DFT results

r2SCAN with HSE06 band edges predicts that Tb_{Sr} in Cu1 F1 Sr1 Te1 (No. 129) (in the growth that favours it most) has a defect formation energy at the valence band maximum (q = +1) of 0.91 eV, a defect formation energy at the valence band maximum (q = 0) of 2.53 eV and a defect formation energy at the valence band maximum (q = -1) of 4.52 eV.
r2SCAN with HSE06 band edges gives Vac_{S} in Ga4 La1 Na1 S8 (No. 70) (site 32h at 0.0 0.0 0.58, in the growth that favours it most) (remark: further charges may be stable) a defect formation energy at the valence band maximum (q = +2) of -1.61 eV, a defect formation energy at the valence band maximum (q = +1) of 0.47 eV, a defect formation energy at the valence band maximum (q = 0) of 1.79 eV, a defect formation energy at the valence band maximum (q = -1) of 4.69 eV and a defect formation energy at the valence band maximum (q = -2) of 7.68 eV.